DFT results

crystal; space group; case; theory; remark; result
Ca2MgPt4Al3; P-4m2; Cd substituting for Mg, 1 in 4; r²SCAN; -; D(E) averaged from about 0.4 eV below to about 0.4 eV above EF 0.413 states/eV per atom
B₆Y; Pm-3m; -; PBEsol+SOC; -; D(E) averaged from about 0.4 eV below to about 0.4 eV above EF 0.120 states/eV per atom
As₃Sr; C2/m; Ge_As (6-fold site), 8.33% Ge doping; rMS-RPBEl; -; D(E) averaged from about 0.4 eV below to about 0.4 eV above EF 0.155 states/eV per atom
AgPd₂Sn₈; C2/m; -; r²SCAN; -; D(E) averaged from about 0.4 eV below to about 0.4 eV above EF 0.408 states/eV per atom
HfScZr₂; P4/mmm; neutral Zr_Hf, periodic cell with 32 atoms; r²SCAN; -; D(E) averaged from about 0.4 eV below to about 0.4 eV above EF 1.357 states/eV per atom
Ag₃Al; C2/c; neutral V_Ag (next to 8 Ag and 4 Al), periodic cell with 32 atoms; LDA; -; D(E) averaged from about 0.4 eV below to about 0.4 eV above EF 0.303 states/eV per atom
B₂CoFe₂Pt; Fmm2; neutral V_B, periodic cell with 36 atoms; PBEsol; -; "D(E) averaged from about 0.4 eV below to about 0.4 eV above EF 0.818 states/eV per atom; spin polarisation in the vicinity of the Fermi level -37.31 %; net magnetic moment of the simulation cell (spin only) 32.1 Bohr magnetons; largest atomic spin magnetic moment 2.288 Bohr magnetons"
Sc3Cu7Zn2; R-3m; Ag substituting for Cu (7-fold site), 4.76% Ag; PBEsol; -; D(E) averaged from about 0.4 eV below to about 0.4 eV above EF 0.675 states/eV per atom
Pt9Zn2Sn; P4/mmm; Ni substituting for Pt (site 1 of 4), 1 in 18; r²SCAN+rVV10; -; D(E) averaged from about 0.4 eV below to about 0.4 eV above EF 0.685 states/eV per atom
Cu₅In₄Ni₃; P-3m1; -; r²SCAN; -; D(E) averaged from about 0.4 eV below to about 0.4 eV above EF 0.406 states/eV per atom
Au₇Sb₃; P-1; neutral Au_Sb (10-fold site), periodic cell with 30 atoms; HSE06; -; D(E) averaged from about 0.4 eV below to about 0.4 eV above EF 0.319 states/eV per atom
AgPb₄; Ccce; -; r²SCAN; -; D(E) averaged from about 0.4 eV below to about 0.4 eV above EF 0.458 states/eV per atom
ordered Mg₀.₇₅Zn₀.₂₅Pt; I4/mmm; -; r²SCAN; -; D(E) averaged from about 0.4 eV below to about 0.4 eV above EF 0.234 states/eV per atom
BaLaTe₂; R3m; -; rMS-RPBEl; -; D(E) averaged from about 0.4 eV below to about 0.4 eV above EF 0.558 states/eV per atom
MoS₄Ta; P-6m2; As_S (next to 3 Mo), on 1 of 16 sublattice sites; LDA; -; D(E) averaged from about 0.4 eV below to about 0.4 eV above EF 0.507 states/eV per atom
ordered Hf₀.₃₇₅Zr₀.₆₂₅N; R-3m; Ta_Zr (site 3 of 3), on 1 of 10 sublattice sites; HSE06; -; D(E) averaged from about 0.4 eV below to about 0.4 eV above EF 0.261 states/eV per atom
Al₆CoCu; Pmmm; neutral V_Co, periodic cell with 32 atoms; r²SCAN+rVV10; -; D(E) averaged from about 0.4 eV below to about 0.4 eV above EF 0.403 states/eV per atom
ZrTiPt2Pd4; P4/mmm; -; r²SCAN+SOC; doubtful: the average over energy may be far from the value at the Fermi level itself, and can even change the other way; D(E) averaged from about 0.4 eV below to about 0.4 eV above EF 0.495 states/eV per atom
Ca6RhPt; P-31c; -; r²SCAN+SOC; -; D(E) averaged from about 0.4 eV below to about 0.4 eV above EF 0.536 states/eV per atom
Ga₂YZn₆; P4/mmm; neutral Ga_Y, periodic cell with 36 atoms; HSE06; -; D(E) averaged from about 0.4 eV below to about 0.4 eV above EF 0.211 states/eV per atom
C₂GeHf₄Zn; P-6m2; Ta_Hf (site 2 of 2), on 1 of 16 sublattice sites; MS1; -; D(E) averaged from about 0.4 eV below to about 0.4 eV above EF 0.383 states/eV per atom
Sc2ZrTaNi8Ga4; Imm2; -; r²SCAN; -; "D(E) averaged from about 0.4 eV below to about 0.4 eV above EF 0.573 states/eV per atom; excess enthalpy over a mechanical mixture of P-6m2 ScZrNi₄Ga₂ and P-6m2 ScTaNi₄Ga₂ 0.542 meV per atom"
La₄Te₇; Cmm2; Br_Te (5-fold site), on 1 of 21 sublattice sites; HSE06; -; D(E) averaged from about 0.4 eV below to about 0.4 eV above EF 0.143 states/eV per atom
S₂SbSc₄; P2₁/m; Cl_S, on 1 of 8 sublattice sites; HSE06; -; D(E) averaged from about 0.4 eV below to about 0.4 eV above EF 0.423 states/eV per atom